| Compound | Case | Method | Remark | EA [eV] |
|---|---|---|---|---|
| boron nitride | atomically thin sheet, biaxial in-plane strain ε = +2.25% | HSEsol | - | 0.9 |
| Sb2SeTe2 | sheet | DFT-PBE | doubtful | 4.8 |
| Sn<sub>2</sub>Ge<sub>2</sub>Se<sub>5</sub>S<sub>3</sub> | atomically thin sheet, biaxial in-plane strain ε = -2.4% | DFT-PBE | doubtful | 5.3 |
| In<sub>2</sub>SeS | atomically thin sheet, biaxial in-plane strain ε = +3% | HSE06@PBE | doubtful | 4.5 |
| CdNi<sub>2</sub>Cl<sub>6</sub> (cadmium nickel chloride) | atomically thin sheet, in the MnNi<sub>2</sub>Cl<sub>6</sub> lattice | vdW-DF2 | - | 5.8 |
| BiSbGa2Te6 | sheet, +6% biaxial strain in its plane | HSE06@PBE | doubtful | 4.8 |
| TiSn<sub>2</sub>Se<sub>6</sub> (titanium tin selenide) | atomically thin sheet, uniaxial Δa/a<sub>0</sub> = +3% at fixed transverse dimensions, with a the shortest lattice vector | DFT-PBEsol | - | 5.8 |
| Pt<sub>4</sub>Se<sub>3</sub>S<sub>3</sub>Te<sub>2</sub> | atomically thin sheet | DFT-PBE | doubtful | 4.6 |
| molybdenum diselenide | atomically thin sheet | DFT-PBEsol | - | 3.8 |
| GeCrTe3 | sheet | DFT-PBE | - | 4.6 |
| Pb<sub>2</sub>SSe | atomically thin sheet | DFT-r2SCAN | doubtful | 2.7 |
| HfSeTe | atomically thin sheet, biaxial in-plane strain ε = +4.8% | DFT-PBE | doubtful | 4.7 |
| tungsten ditelluride | atomically thin sheet | DFT-PBE | - | 3.6 |
| tungsten diselenide | atomically thin sheet | DFT-HSE06 | - | 3.3 |
| zinc tungstate | atomically thin sheet | HSE06@PBE | - | 3.4 |
| Sb<sub>2</sub>Se<sub>2</sub>Te | atomically thin sheet, biaxial in-plane strain ε = +2.25% | HSE06+D3(BJ) | doubtful | 5.0 |
| MoSSe | atomically thin sheet | WC | - | 4.0 |
| CuBrCl | atomically thin sheet | PBE+U | - | 5.7 |
| VReS2Se2 | nanosheet, on the lattice of MoReS2Se2 | DFT (LDA) | doubtful | 4.7 |
| HfSnS2Se2 | sheet | DFT-r2SCAN | doubtful | 6.1 |
| hafnium disulfide | atomically thin sheet | HSEsol | - | 5.0 |
| molybdenum dioxide | atomically thin sheet, biaxial in-plane strain ε = +1% | DFT-r2SCAN | - | 6.0 |
| CdSn<sub>3</sub>O<sub>4</sub> (cadmium tin oxide) | atomically thin sheet, uniaxial ΔL/L<sub>0</sub> = +1% along the in-plane direction orthogonal to a shortest lattice vector | HSE06@PBE | doubtful | 2.5 |
| In2Sb2S3Te2Se | sheet | AM05 | doubtful | 3.9 |
| Sn<sub>2</sub>SSe<sub>3</sub> | atomically thin sheet | rSCAN | doubtful | 5.4 |
| In4TeSeS2 | nanosheet | DFT-PBEsol | doubtful | 4.2 |
| CaMg<sub>2</sub>I<sub>6</sub> (calcium magnesium iodide) | atomically thin sheet | PW91 | - | 2.8 |
| Pt4Tl2Bi3Br3 | sheet, on the lattice of Pt4Tl2Bi3I3 | HSE06@PBE | doubtful | 3.8 |
| gallium(II) sulfide | atomically thin sheet | DFT-PBE | - | 3.9 |
| ZrPI | atomically thin sheet, biaxial in-plane strain ε = +1% | DFT-r2SCAN | doubtful | 4.8 |
| HgSnBr<sub>6</sub> (mercury tin bromide) | atomically thin sheet | DFT-PBE | - | 5.2 |
| CdZnCl<sub>4</sub> (cadmium zinc chloride) | atomically thin sheet | HSE06@PBE | - | 3.5 |